Computed values

[r²SCAN+rVV10] polar Pca2_1 Hf0.5Zr0.5O2(111) slab between the (0001) faces of two ruthenium electrodes shorted together, 6 cation planes thick, ordered alloy, hcp Ru strained to fit the film, abrupt single-domain model, polarization counted from cubic fluorite, polarized from bottom to top, with one O vacancy in the outermost layer at the top interface, one per 45 Å², neutral cell, planes counted from the interface that the polarization points away from (remark: not checked against measurements): out-of-plane polar displacement of cations relative to anions in cation layer 1 = 0.15 angstrom, out-of-plane polar displacement of cations relative to anions in cation layer 2 = 0.18 angstrom, out-of-plane polar displacement of cations relative to anions in cation layer 3 = 0.17 angstrom, out-of-plane polar displacement of cations relative to anions in cation layer 4 = 0.17 angstrom, out-of-plane polar displacement of cations relative to anions in cation layer 5 = 0.17 angstrom, out-of-plane polar displacement of cations relative to anions in cation layer 6 = 0.22 angstrom
[r²SCAN+rVV10] (0001)-oriented wurtzite AlN between shorted (111)-oriented gold electrodes, 8 cation layers thick, fcc Au strained to match the film, abrupt interfaces, single domain, layers numbered along the polarization direction (remark: not checked against measurements; the electrode is strained by up to 6.6%): out-of-plane polar displacement of cations relative to anions in cation layer 1 = 0.50 angstrom, out-of-plane polar displacement of cations relative to anions in cation layer 2 = 0.57 angstrom, out-of-plane polar displacement of cations relative to anions in cation layer 3 = 0.57 angstrom, out-of-plane polar displacement of cations relative to anions in cation layer 4 = 0.57 angstrom, out-of-plane polar displacement of cations relative to anions in cation layer 5 = 0.57 angstrom, out-of-plane polar displacement of cations relative to anions in cation layer 6 = 0.57 angstrom
[r²SCAN+rVV10] (0001)-oriented wurtzite AlN between short-circuited titanium-terminated TiC(111) electrodes, NaCl-type TiC strained onto a film of 8 cation planes, sharp-interface monodomain model, first plane at the tail of the polarization vector (remark: not checked against measurements): out-of-plane polar displacement of cations relative to anions in cation layer 1 = 0.59 angstrom, out-of-plane polar displacement of cations relative to anions in cation layer 2 = 0.60 angstrom, out-of-plane polar displacement of cations relative to anions in cation layer 3 = 0.60 angstrom, out-of-plane polar displacement of cations relative to anions in cation layer 4 = 0.60 angstrom, out-of-plane polar displacement of cations relative to anions in cation layer 5 = 0.60 angstrom, out-of-plane polar displacement of cations relative to anions in cation layer 6 = 0.60 angstrom
[r²SCAN+rVV10] (0001)-oriented wurtzite Al0.75Sc0.25N between shorted (110)-oriented tungsten electrodes, 8 cation planes thick, ordered alloy with zigzag chains of the rarer cation, bcc W strained to fit the film, abrupt single-domain model, planes counted from the interface that the polarization points away from (remark: not checked against measurements; the electrode is strained by up to 6.7%): out-of-plane polar displacement of cations relative to anions in cation layer 1 = 0.57 angstrom, out-of-plane polar displacement of cations relative to anions in cation layer 2 = 0.57 angstrom, out-of-plane polar displacement of cations relative to anions in cation layer 3 = 0.57 angstrom, out-of-plane polar displacement of cations relative to anions in cation layer 4 = 0.57 angstrom, out-of-plane polar displacement of cations relative to anions in cation layer 5 = 0.57 angstrom, out-of-plane polar displacement of cations relative to anions in cation layer 6 = 0.57 angstrom
[r²SCAN+rVV10] a shorted capacitor of polar (Pca21) ZrO2 (111) between Ru(0001) electrodes, 6 cation planes thick, hcp Ru strained to fit the film, abrupt single-domain model, polarization counted from cubic fluorite, planes counted from the interface that the polarization points away from (remark: not checked against measurements): out-of-plane polar displacement of cations relative to anions in cation layer 1 = 0.17 angstrom, out-of-plane polar displacement of cations relative to anions in cation layer 2 = 0.19 angstrom, out-of-plane polar displacement of cations relative to anions in cation layer 3 = 0.18 angstrom, out-of-plane polar displacement of cations relative to anions in cation layer 4 = 0.19 angstrom, out-of-plane polar displacement of cations relative to anions in cation layer 5 = 0.18 angstrom, out-of-plane polar displacement of cations relative to anions in cation layer 6 = 0.23 angstrom
[r²SCAN+rVV10] MFM capacitor at 0 V (ferroelectric: tetragonal P4mm PbZr0.5Ti0.5O3 (001), both electrodes: Cu (001)), 17 cation planes thick, ending in PbO, ordered alloy, fcc Cu strained to fit the film, single domain, planes counted from the interface that the polarization points away from (remark: not checked against measurements; an interface reacted): out-of-plane polar displacement of cations relative to anions in cation layer 1 = 0.90 angstrom, out-of-plane polar displacement of cations relative to anions in cation layer 2 = 0.38 angstrom, out-of-plane polar displacement of cations relative to anions in cation layer 3 = 0.47 angstrom, out-of-plane polar displacement of cations relative to anions in cation layer 4 = 0.35 angstrom, out-of-plane polar displacement of cations relative to anions in cation layer 5 = 0.48 angstrom, out-of-plane polar displacement of cations relative to anions in cation layer 6 = 0.36 angstrom
[r²SCAN+rVV10] a shorted capacitor of wurtzite AlN (0001) between SrO-ended SrNbO3(001) electrodes, 8 cation planes thick, cubic perovskite SrNbO3 strained to fit the film, abrupt single-domain model, planes counted from the interface that the polarization points away from (remark: not checked against measurements; the electrode is strained by up to 5.7%; an electrode reconstructed): out-of-plane polar displacement of cations relative to anions in cation layer 1 = 0.59 angstrom, out-of-plane polar displacement of cations relative to anions in cation layer 2 = 0.53 angstrom, out-of-plane polar displacement of cations relative to anions in cation layer 3 = 0.53 angstrom, out-of-plane polar displacement of cations relative to anions in cation layer 4 = 0.53 angstrom, out-of-plane polar displacement of cations relative to anions in cation layer 5 = 0.53 angstrom, out-of-plane polar displacement of cations relative to anions in cation layer 6 = 0.53 angstrom
[r²SCAN+rVV10] (0001)-oriented wurtzite Al0.67Sc0.33N between short-circuited silicon-terminated CoSi2(111) electrodes, 8 cation planes thick, ordered alloy with zigzag chains of the rarer cation, fluorite-type CoSi2 strained to fit the film, abrupt single-domain model, planes counted from the interface that the polarization points away from (remark: not checked against measurements; an electrode reconstructed): out-of-plane polar displacement of cations relative to anions in cation layer 1 = 0.49 angstrom, out-of-plane polar displacement of cations relative to anions in cation layer 2 = 0.52 angstrom, out-of-plane polar displacement of cations relative to anions in cation layer 3 = 0.51 angstrom, out-of-plane polar displacement of cations relative to anions in cation layer 4 = 0.51 angstrom, out-of-plane polar displacement of cations relative to anions in cation layer 5 = 0.51 angstrom, out-of-plane polar displacement of cations relative to anions in cation layer 6 = 0.51 angstrom
[r²SCAN+rVV10] short-circuited MoN/wz-Ga0.67Sc0.33N/MoN heterostructure (N-terminated electrodes, all layers (0001)-oriented), 8 cation planes thick, ordered alloy with zigzag chains of the rarer cation, NiAs-type MoN strained to fit the film, abrupt single-domain model, planes counted from the interface that the polarization points away from (remark: not checked against measurements; an electrode reconstructed): out-of-plane polar displacement of cations relative to anions in cation layer 1 = 0.50 angstrom, out-of-plane polar displacement of cations relative to anions in cation layer 2 = 0.56 angstrom, out-of-plane polar displacement of cations relative to anions in cation layer 3 = 0.58 angstrom, out-of-plane polar displacement of cations relative to anions in cation layer 4 = 0.58 angstrom, out-of-plane polar displacement of cations relative to anions in cation layer 5 = 0.57 angstrom, out-of-plane polar displacement of cations relative to anions in cation layer 6 = 0.56 angstrom
[r²SCAN+rVV10] a shorted capacitor of tetragonal (P4mm) KNbO3 (001) between Au(001) electrodes, 17 cation planes thick, ending in NbO2, fcc Au strained to fit the film, abrupt single-domain model, planes counted from the interface that the polarization points away from (remark: not checked against measurements): out-of-plane polar displacement of cations relative to anions in cation layer 1 = 0.15 angstrom, out-of-plane polar displacement of cations relative to anions in cation layer 2 = 0.04 angstrom, out-of-plane polar displacement of cations relative to anions in cation layer 3 = 0.13 angstrom, out-of-plane polar displacement of cations relative to anions in cation layer 4 = 0.07 angstrom, out-of-plane polar displacement of cations relative to anions in cation layer 5 = 0.13 angstrom, out-of-plane polar displacement of cations relative to anions in cation layer 6 = 0.07 angstrom
[r²SCAN+rVV10] a shorted capacitor of tetragonal (P4mm) BaTiO3 (001) between Ni-ended NiAl(001) electrodes, 17 cation planes thick, ending in TiO2, CsCl-type NiAl strained to fit the film, abrupt single-domain model, planes counted from the interface that the polarization points away from (remark: not checked against measurements): out-of-plane polar displacement of cations relative to anions in cation layer 1 = 0.11 angstrom, out-of-plane polar displacement of cations relative to anions in cation layer 2 = 0.08 angstrom, out-of-plane polar displacement of cations relative to anions in cation layer 3 = 0.12 angstrom, out-of-plane polar displacement of cations relative to anions in cation layer 4 = 0.10 angstrom, out-of-plane polar displacement of cations relative to anions in cation layer 5 = 0.12 angstrom, out-of-plane polar displacement of cations relative to anions in cation layer 6 = 0.10 angstrom
[r²SCAN+rVV10] ferroelectric orthorhombic (Pca2_1) Hf0.5Zr0.5O2(111) sandwiched between short-circuited Pt(111) electrodes, 6 cation planes thick, ordered alloy, fcc Pt strained to fit the film, abrupt single-domain model, polarization counted from cubic fluorite, polarized from bottom to top, with one O vacancy in the outermost layer at the top interface, one per 45 Å², neutral cell, planes counted from the interface that the polarization points away from (remark: not checked against measurements; an electrode reconstructed): out-of-plane polar displacement of cations relative to anions in cation layer 1 = 0.12 angstrom, out-of-plane polar displacement of cations relative to anions in cation layer 2 = 0.17 angstrom, out-of-plane polar displacement of cations relative to anions in cation layer 3 = 0.16 angstrom, out-of-plane polar displacement of cations relative to anions in cation layer 4 = 0.16 angstrom, out-of-plane polar displacement of cations relative to anions in cation layer 5 = 0.16 angstrom, out-of-plane polar displacement of cations relative to anions in cation layer 6 = 0.23 angstrom
[r²SCAN+rVV10] shorted BaTiO3 FeCAP (P4mm phase, (001) orientation) with SrO-terminated SrRuO3(001) on both sides, 13 cation planes thick, ending in TiO2, cubic perovskite SrRuO3 strained to fit the film, abrupt single-domain model, planes counted from the interface that the polarization points away from (remark: not checked against measurements): out-of-plane polar displacement of cations relative to anions in cation layer 1 = 0.08 angstrom, out-of-plane polar displacement of cations relative to anions in cation layer 2 = 0.05 angstrom, out-of-plane polar displacement of cations relative to anions in cation layer 3 = 0.06 angstrom, out-of-plane polar displacement of cations relative to anions in cation layer 4 = 0.05 angstrom, out-of-plane polar displacement of cations relative to anions in cation layer 5 = 0.07 angstrom, out-of-plane polar displacement of cations relative to anions in cation layer 6 = 0.05 angstrom
[r²SCAN+rVV10] shorted PbTiO3 FeCAP (P4mm phase, (001) orientation) with SrO-terminated SrRuO3(001) on both sides, 17 cation planes thick, ending in TiO2, cubic perovskite SrRuO3 strained to fit the film, abrupt single-domain model, with Zr in place of all the outermost cations at its top interface, polarized away from the top interface, planes counted from the interface that the polarization points away from (remark: not checked against measurements): out-of-plane polar displacement of cations relative to anions in cation layer 1 = 0.50 angstrom, out-of-plane polar displacement of cations relative to anions in cation layer 2 = 0.32 angstrom, out-of-plane polar displacement of cations relative to anions in cation layer 3 = 0.22 angstrom, out-of-plane polar displacement of cations relative to anions in cation layer 4 = 0.32 angstrom, out-of-plane polar displacement of cations relative to anions in cation layer 5 = 0.24 angstrom, out-of-plane polar displacement of cations relative to anions in cation layer 6 = 0.31 angstrom
[r²SCAN+rVV10] a shorted capacitor of wurtzite Al0.75Sc0.25N (0001) between N-ended ZrN(111) electrodes, 8 cation planes thick, ordered alloy with zigzag chains of the rarer cation, rock-salt ZrN strained to fit the film, single domain, planes counted from the interface that the polarization points away from (remark: not checked against measurements; an electrode reconstructed; an interface reacted): out-of-plane polar displacement of cations relative to anions in cation layer 1 = 0.40 angstrom, out-of-plane polar displacement of cations relative to anions in cation layer 2 = 0.53 angstrom, out-of-plane polar displacement of cations relative to anions in cation layer 3 = 0.52 angstrom, out-of-plane polar displacement of cations relative to anions in cation layer 4 = 0.53 angstrom, out-of-plane polar displacement of cations relative to anions in cation layer 5 = 0.53 angstrom, out-of-plane polar displacement of cations relative to anions in cation layer 6 = 0.53 angstrom
[r²SCAN+rVV10] ferroelectric orthorhombic (Pca2_1) Hf0.5Zr0.5O2(111) sandwiched between short-circuited Rh(111) electrodes, 6 cation planes thick, ordered alloy, fcc Rh strained to fit the film, abrupt single-domain model, polarization counted from cubic fluorite, polarized from bottom to top, with one O vacancy just under cation plane 2 from the bottom (by its place in the cubic fluorite), on a site that is threefold in the bulk, one per 45 Å², neutral cell, planes counted from the interface that the polarization points away from (remark: not checked against measurements; the defect is spread over several sites): out-of-plane polar displacement of cations relative to anions in cation layer 1 = -0.21 angstrom, out-of-plane polar displacement of cations relative to anions in cation layer 2 = 0.15 angstrom, out-of-plane polar displacement of cations relative to anions in cation layer 3 = 0.16 angstrom, out-of-plane polar displacement of cations relative to anions in cation layer 4 = 0.19 angstrom, out-of-plane polar displacement of cations relative to anions in cation layer 5 = 0.18 angstrom, out-of-plane polar displacement of cations relative to anions in cation layer 6 = 0.24 angstrom